Relaxed structures from a DFT study of CH3CH2OH adsorbed on Ru(0001) precovered with 1.3 dmbd per nm²

They can include metastable forms and reference structures, such as a clean host or a free molecule. Learned potentials proposed many of the starting structures, and made any amorphous part.

A slab (C14H26ORu100), relaxed in rev-vdW-DF2 with the first 50 atoms held:
141
Lattice="13.5531 0 0 -6.7765 11.7373 0 0 0 25" pbc="T T F"
Ru 0 1.565 6
Ru 2.711 1.565 6
Ru 5.421 1.565 6
Ru 8.132 1.565 6
Ru 10.842 1.565 6
Ru -1.355 3.912 6
Ru 1.355 3.912 6
Ru 4.066 3.912 6
Ru 6.777 3.912 6
Ru 9.487 3.912 6
Ru -2.711 6.26 6
Ru 0 6.26 6
Ru 2.711 6.26 6
Ru 5.421 6.26 6
Ru 8.132 6.26 6
Ru -4.066 8.607 6
Ru -1.355 8.607 6
Ru 1.355 8.607 6
Ru 4.066 8.607 6
Ru 6.776 8.607 6
Ru -5.421 10.955 6
Ru -2.711 10.955 6
Ru 0 10.955 6
Ru 2.711 10.955 6
Ru 5.421 10.955 6
Ru 1.355 0.782 8.138
Ru 4.066 0.782 8.138
Ru 6.777 0.782 8.138
Ru 9.487 0.782 8.138
Ru 12.198 0.782 8.138
Ru 0 3.13 8.138
Ru 2.711 3.13 8.138
Ru 5.421 3.13 8.138
Ru 8.132 3.13 8.138
Ru 10.843 3.13 8.138
Ru -1.355 5.477 8.138
Ru 1.355 5.477 8.138
Ru 4.066 5.477 8.138
Ru 6.777 5.477 8.138
Ru 9.487 5.477 8.138
Ru -2.711 7.825 8.138
Ru 0 7.825 8.138
Ru 2.711 7.825 8.138
Ru 5.421 7.825 8.138
Ru 8.132 7.825 8.138
Ru -4.066 10.172 8.138
Ru -1.355 10.172 8.138
Ru 1.355 10.172 8.138
Ru 4.066 10.172 8.138
Ru 6.777 10.172 8.138
Ru -0.001 10.952 10.231
Ru -0.004 1.568 10.269
Ru 2.705 1.567 10.251
Ru 5.43 1.557 10.28
Ru 8.128 1.566 10.272
Ru 10.848 1.565 10.278
Ru -1.355 3.915 10.27
Ru 1.351 3.914 10.287
Ru 4.061 3.919 10.271
Ru 6.787 3.914 10.282
Ru 9.488 3.912 10.284
Ru -2.713 6.268 10.266
Ru 0.004 6.255 10.28
Ru 2.711 6.265 10.261
Ru 5.428 6.262 10.259
Ru 8.126 6.266 10.274
Ru -4.067 8.606 10.274
Ru -1.357 8.594 10.282
Ru 1.357 8.61 10.289
Ru 4.077 8.597 10.28
Ru 6.77 8.605 10.268
Ru -5.415 10.971 10.272
Ru -2.713 10.961 10.289
Ru 2.709 10.954 10.284
Ru 5.414 10.962 10.268
Ru 1.338 0.818 12.333
Ru 9.523 0.799 12.338
Ru 12.2 0.787 12.338
Ru -0.008 3.126 12.34
Ru 8.165 3.141 12.334
Ru 10.839 3.136 12.342
Ru 2.69 3.153 12.338
Ru 5.407 3.168 12.344
Ru 6.784 5.444 12.335
Ru -1.377 5.465 12.332
Ru 1.375 5.462 12.332
Ru 4.032 5.498 12.319
Ru 9.509 5.457 12.335
Ru -2.689 7.799 12.327
Ru 2.714 7.828 12.324
Ru -1.38 10.147 12.336
Ru -4.07 10.191 12.347
Ru 1.397 10.183 12.349
Ru 4.04 10.194 12.326
Ru 6.795 10.23 12.339
Ru 6.805 0.765 12.433
Ru 0.008 7.784 12.379
Ru 5.394 7.826 12.44
Ru 8.134 7.846 12.409
Ru 4.079 0.802 12.457
C 7.994 9.329 14.122
C -0.172 11.024 14.082
C 4.327 2.232 14.153
H -1.026 10.254 14.22
H 5.18 3.005 14.253
H 7.109 10.019 14.319
C 6.225 0.635 14.499
C 4.739 0.886 14.521
C 7.823 7.936 14.549
H -4.658 9.825 14.542
H 0.741 10.59 14.548
H 7.01 5.225 14.643
C 6.472 7.371 14.625
C 5.28 8.159 14.608
H 3.431 2.647 14.65
O -0.122 7.801 14.671
H -0.77 7.077 14.8
H 5.33 9.229 14.835
H 1.521 5.596 15.022
H 4.387 7.673 15.012
H 1.865 8.076 15.048
H 5.316 5.603 15.1
C 6.352 5.962 15.161
H -3.672 7.795 15.175
H 9.016 6.253 15.275
H 8.14 1.11 15.398
C 8.909 7.339 15.418
H 2.852 0.356 15.454
C 7.075 1.349 15.53
H 6.972 2.443 15.454
H -2.697 10.801 15.517
C 3.928 0.153 15.571
C 1.006 7.628 15.577
C 1.262 6.179 15.924
H 6.669 5.941 16.221
H 0.381 5.716 16.396
H 8.694 7.526 16.489
H 0.797 8.23 16.478
H 4.232 0.483 16.583
H 6.771 1.05 16.552
H 2.103 6.108 16.631

A slab (C14H26ORu100), relaxed in rev-vdW-DF2 with the first 50 atoms held:
141
Lattice="13.5531 0 0 -6.7765 11.7373 0 0 0 25" pbc="T T F"
Ru 0 1.565 6
Ru 2.711 1.565 6
Ru 5.421 1.565 6
Ru 8.132 1.565 6
Ru 10.842 1.565 6
Ru -1.355 3.912 6
Ru 1.355 3.912 6
Ru 4.066 3.912 6
Ru 6.777 3.912 6
Ru 9.487 3.912 6
Ru -2.711 6.26 6
Ru 0 6.26 6
Ru 2.711 6.26 6
Ru 5.421 6.26 6
Ru 8.132 6.26 6
Ru -4.066 8.607 6
Ru -1.355 8.607 6
Ru 1.355 8.607 6
Ru 4.066 8.607 6
Ru 6.776 8.607 6
Ru -5.421 10.955 6
Ru -2.711 10.955 6
Ru 0 10.955 6
Ru 2.711 10.955 6
Ru 5.421 10.955 6
Ru 1.355 0.782 8.138
Ru 4.066 0.782 8.138
Ru 6.777 0.782 8.138
Ru 9.487 0.782 8.138
Ru 12.198 0.782 8.138
Ru 0 3.13 8.138
Ru 2.711 3.13 8.138
Ru 5.421 3.13 8.138
Ru 8.132 3.13 8.138
Ru 10.843 3.13 8.138
Ru -1.355 5.477 8.138
Ru 1.355 5.477 8.138
Ru 4.066 5.477 8.138
Ru 6.777 5.477 8.138
Ru 9.487 5.477 8.138
Ru -2.711 7.825 8.138
Ru 0 7.825 8.138
Ru 2.711 7.825 8.138
Ru 5.421 7.825 8.138
Ru 8.132 7.825 8.138
Ru -4.066 10.172 8.138
Ru -1.355 10.172 8.138
Ru 1.355 10.172 8.138
Ru 4.066 10.172 8.138
Ru 6.777 10.172 8.138
Ru 2.702 1.564 10.242
Ru 0.01 6.263 10.228
Ru 0.002 10.954 10.233
Ru -0.003 1.571 10.285
Ru 5.431 1.555 10.281
Ru 8.121 1.562 10.266
Ru 10.844 1.561 10.276
Ru -1.365 3.919 10.269
Ru 1.342 3.911 10.293
Ru 4.065 3.914 10.275
Ru 6.786 3.913 10.272
Ru 9.481 3.91 10.284
Ru -2.707 6.257 10.278
Ru 2.723 6.263 10.277
Ru 5.423 6.26 10.264
Ru 8.13 6.26 10.284
Ru -4.067 8.611 10.278
Ru -1.358 8.593 10.275
Ru 1.355 8.61 10.293
Ru 4.072 8.607 10.276
Ru 6.775 8.603 10.272
Ru 2.702 10.949 10.272
Ru -5.414 10.958 10.279
Ru -2.714 10.962 10.282
Ru 5.422 10.954 10.275
Ru 1.347 0.74 12.33
Ru 12.196 0.738 12.329
Ru 9.508 0.781 12.329
Ru 2.712 3.14 12.314
Ru 8.143 3.142 12.334
Ru 10.798 3.107 12.336
Ru 1.391 5.47 12.326
Ru 4.082 5.49 12.322
Ru 6.785 5.482 12.342
Ru 9.455 5.481 12.333
Ru -2.741 7.838 12.328
Ru -0.02 7.81 12.34
Ru 5.447 7.821 12.332
Ru 8.138 7.83 12.341
Ru -1.376 10.136 12.343
Ru -4.085 10.162 12.344
Ru 4.069 10.197 12.33
Ru 6.785 10.171 12.336
Ru 6.802 0.76 12.444
Ru 5.415 3.172 12.354
Ru -1.362 5.473 12.419
Ru 2.751 7.833 12.369
Ru 1.38 10.175 12.353
Ru 4.075 0.806 12.457
Ru 0.004 3.088 12.461
C 0.016 6.056 14.079
C -0.196 11.026 14.094
C 4.321 2.244 14.16
H -1.057 10.26 14.227
H 5.177 3.011 14.27
H 1.076 5.653 14.254
C 6.205 0.637 14.508
C 4.72 0.89 14.519
C -1.066 5.178 14.535
H -0.003 7.088 14.504
C 0.476 3.128 14.607
H 10.612 3.067 14.629
C -0.826 3.72 14.595
H 2.781 8.999 14.567
H 0.71 10.586 14.565
H 3.433 2.66 14.667
O 2.716 8.022 14.697
H 1.349 3.75 14.831
H 3.706 5.529 14.886
H 0.542 2.115 15.015
H 4.785 7.785 14.96
H 11.812 1.809 15.062
C 11.589 2.882 15.136
H -2.235 6.848 15.246
H 10.452 5.307 15.32
H 2.819 0.374 15.428
H 8.116 1.094 15.418
C 3.889 0.146 15.545
C 7.053 1.349 15.541
H 6.964 2.444 15.458
C -2.114 5.774 15.452
C 3.845 7.591 15.513
H -2.774 10.793 15.456
C 3.691 6.122 15.822
H 11.414 3.131 16.201
H 2.746 5.92 16.349
H 4.53 5.782 16.447
H 3.845 8.199 16.433
H -1.814 5.652 16.511
H 4.197 0.439 16.568
H 6.739 1.059 16.563

A slab (C14H26ORu100), relaxed in rev-vdW-DF2 with the first 50 atoms held:
141
Lattice="13.5531 0 0 -6.7765 11.7373 0 0 0 25" pbc="T T F"
Ru 0 1.565 6
Ru 2.711 1.565 6
Ru 5.421 1.565 6
Ru 8.132 1.565 6
Ru 10.842 1.565 6
Ru -1.355 3.912 6
Ru 1.355 3.912 6
Ru 4.066 3.912 6
Ru 6.777 3.912 6
Ru 9.487 3.912 6
Ru -2.711 6.26 6
Ru 0 6.26 6
Ru 2.711 6.26 6
Ru 5.421 6.26 6
Ru 8.132 6.26 6
Ru -4.066 8.607 6
Ru -1.355 8.607 6
Ru 1.355 8.607 6
Ru 4.066 8.607 6
Ru 6.776 8.607 6
Ru -5.421 10.955 6
Ru -2.711 10.955 6
Ru 0 10.955 6
Ru 2.711 10.955 6
Ru 5.421 10.955 6
Ru 1.355 0.782 8.138
Ru 4.066 0.782 8.138
Ru 6.777 0.782 8.138
Ru 9.487 0.782 8.138
Ru 12.198 0.782 8.138
Ru 0 3.13 8.138
Ru 2.711 3.13 8.138
Ru 5.421 3.13 8.138
Ru 8.132 3.13 8.138
Ru 10.843 3.13 8.138
Ru -1.355 5.477 8.138
Ru 1.355 5.477 8.138
Ru 4.066 5.477 8.138
Ru 6.777 5.477 8.138
Ru 9.487 5.477 8.138
Ru -2.711 7.825 8.138
Ru 0 7.825 8.138
Ru 2.711 7.825 8.138
Ru 5.421 7.825 8.138
Ru 8.132 7.825 8.138
Ru -4.066 10.172 8.138
Ru -1.355 10.172 8.138
Ru 1.355 10.172 8.138
Ru 4.066 10.172 8.138
Ru 6.777 10.172 8.138
Ru 0 10.954 10.235
Ru -0.004 1.571 10.274
Ru 2.705 1.568 10.252
Ru 5.43 1.558 10.28
Ru 8.127 1.565 10.272
Ru 10.847 1.567 10.28
Ru -1.355 3.915 10.277
Ru 1.349 3.917 10.278
Ru 4.061 3.92 10.273
Ru 6.786 3.914 10.28
Ru 9.49 3.916 10.277
Ru -2.716 6.268 10.276
Ru 0.005 6.261 10.279
Ru 2.711 6.263 10.269
Ru 5.427 6.263 10.259
Ru 8.128 6.266 10.276
Ru -4.067 8.608 10.276
Ru -1.36 8.595 10.267
Ru 1.357 8.611 10.283
Ru 4.078 8.599 10.278
Ru 6.77 8.606 10.266
Ru -5.414 10.97 10.272
Ru -2.711 10.962 10.291
Ru 2.709 10.954 10.283
Ru 5.415 10.96 10.268
Ru 1.337 0.819 12.333
Ru 9.524 0.799 12.338
Ru 12.201 0.785 12.34
Ru 0.001 3.106 12.335
Ru 8.167 3.143 12.334
Ru 10.827 3.111 12.332
Ru 2.686 3.156 12.342
Ru 5.407 3.171 12.343
Ru 6.787 5.442 12.334
Ru 1.385 5.483 12.332
Ru 4.031 5.499 12.319
Ru 9.488 5.455 12.325
Ru -2.675 7.827 12.323
Ru 0.012 7.807 12.326
Ru 2.691 7.83 12.331
Ru 4.039 10.193 12.326
Ru 6.797 10.23 12.339
Ru 6.804 0.768 12.437
Ru -1.362 5.488 12.379
Ru 5.394 7.829 12.43
Ru 8.133 7.846 12.406
Ru -1.363 10.136 12.353
Ru -4.067 10.19 12.35
Ru 1.386 10.165 12.355
Ru 4.076 0.804 12.453
C 4.313 2.248 14.144
C 8.016 9.327 14.126
C -0.174 11.049 14.099
H 5.164 3.023 14.248
H -1.029 10.276 14.234
H 7.133 10.011 14.335
C 6.212 0.659 14.503
C 4.725 0.903 14.52
C 7.857 7.931 14.547
H -4.632 9.825 14.537
H 3.415 2.664 14.637
H 7.047 5.215 14.643
O -1.457 5.326 14.642
C 6.512 7.362 14.633
C 5.314 8.142 14.603
H 0.737 10.62 14.571
H -1.426 4.343 14.69
H 5.36 9.212 14.827
H 4.419 7.657 15.005
H 0.574 5.52 15.124
H 5.359 5.596 15.123
H -3.619 7.775 15.115
C 6.397 5.953 15.168
H 9.068 6.237 15.223
H -0.45 6.966 15.296
H 8.122 1.15 15.404
H 6.949 2.479 15.444
C 8.965 7.321 15.38
H 2.838 0.375 15.45
C 7.056 1.387 15.53
C -0.408 5.882 15.481
H -2.709 10.824 15.525
C 3.913 0.175 15.572
H 6.728 5.932 16.224
H 8.783 7.497 16.459
H 4.214 0.512 16.583
H 6.75 1.096 16.554
C -0.653 5.534 16.935
H -0.611 4.446 17.094
H -1.636 5.899 17.267
H 0.123 5.996 17.564
